We ran one-shot HSE06 on r2SCAN+rVV10 orbitals and geometries on a free-standing (011) film of 16 cation layers cut from polar orthorhombic (Pca21) HfO2 (polar axis c, bare, faces named by its polarization as cut) (remark: not checked against measurements) and found that its energy of the crystal that it was cut from relative to the bulk monoclinic (P21/c) phase is 71.9 meV per cation.